Formula & System & Theory & Remark & Result \\
\hline
Si-H bond breaking of Si(GeH3)3-H, modeling SiGe, by HF together with H3O⁺ in aqueous medium & 3 further explicit waters, etchant at 1 mol/L, its parts already together, direct path with no adduct & ωB97M-V/SMD//B3LYP-D4 & this method missed its lab check & Eel(reactant complex) − Eel(separated reactants) -25.5 kJ/mol; TS ΔEel vs. isolated reactants (Si-F forming, Si-H breaking, 3 H transfers) 52.8 kJ/mol; relative electronic energy of the product complex (separated reactants set to zero) -68.7 kJ/mol \\
H3PO4 attack on the Sb-O bond of Sb(OH)2-OSb(OH)2 in water, Sb(OH)2-OSb(OH)2 being a cluster model of the native oxide of an III-V compound of Sb & 3 further explicit waters, etchant at 1 mol/L, associative path & ωB97M-V/SMD//B3LYP-D4 & this method missed its lab check & Eel(reactant complex) − Eel(separated reactants) -67.6 kJ/mol \\
Si–Si bond oxidation by ClO⁻ in water at a SiH2-Si edge site of the H-capped Si10 cage cluster modeling Si(100) & 3 further explicit waters, etchant at 1 mol/L, multistep oxidation & ωB97M-V/SMD//B3LYP-D4 & this method missed its lab check & Eel(reactant complex) − Eel(separated reactants) -37.4 kJ/mol; electronic energy of the first transition state (Si-O bond formation) relative to the separated reactants -24.4 kJ/mol; ΔE_elec of the intermediate (adduct) vs. separated reactants -28.4 kJ/mol; electronic energy of the second transition state relative to the separated reactants (Si-O forms, Si-Si breaks and O-Cl breaks) -3.7 kJ/mol; relative electronic energy of the product complex (separated reactants set to zero) -485.9 kJ/mol \\
oxidation of the Si-Si bond in the silicon cluster model SiH(SiH3)2-SiH3 by H2O2 in aqueous solution & 2 further explicit waters, etchant at 1 mol/L, multistep oxidation & ωB97M-V/SMD//B3LYP-D4 & this method missed its lab check & Eel(reactant complex) − Eel(separated reactants) -18.7 kJ/mol; electronic energy of the first transition state (Si-O bond formation) relative to the separated reactants 74.7 kJ/mol; electronic energy of the intermediate relative to separated reactants, bond intact 65.2 kJ/mol; ZPE-uncorrected electronic energy of TS2 relative to separated reactants, Si-O forming, Si-Si and O-O breaking plus H transfer 81.6 kJ/mol; relative electronic energy of the product complex (separated reactants set to zero) -504.3 kJ/mol \\
the aqueous cleavage of the Hf-O bond of Hf(OH)3-OZr(OH)3 (a cluster model of doped or mixed HfO2) by OH⁻ & 3 further explicit waters, etchant at 1 mol/L, hydrolysis & ωB97M-V/SMD//B3LYP-D4 & this method missed its lab check; includes the metal's uptake of water; the metal may hold too few waters; forms with a further bridge, which can be much lower, were left out & Eel(reactant complex) − Eel(separated reactants) -213.8 kJ/mol; TS electronic energy relative to free reactants (Hf-O bond breaking) -163.0 kJ/mol \\
the aqueous cleavage of the Hf-O bond of Hf(OH)3-OHf(OH)3 (a cluster model of HfO2) by H3PO4 & 1 further explicit water, etchant at 1 mol/L, a path on which the metal first binds the new group & ωB97M-V/SMD//B3LYP-D4 & this method missed its lab check; includes the metal's uptake of water; the metal may hold too few waters; forms with a further bridge, which can be much lower, were left out & Eel(reactant complex) − Eel(separated reactants) -122.1 kJ/mol; electronic energy of the first transition state (Hf-O bond formation) relative to the separated reactants -122.1 kJ/mol; electronic energy of the first intermediate (bond intact, new non-water ligand on the metal) relative to the separated reactants -182.7 kJ/mol; ΔE_elec of the H-transfer transition state TS2 vs. separated reactants -152.1 kJ/mol; electronic energy of the second reaction intermediate referenced to the free reactants (before bond cleavage, metal bearing a new non-water ligand) -176.0 kJ/mol; ΔEel(TS3, Hf–O formation) vs. separated reactants -159.2 kJ/mol \\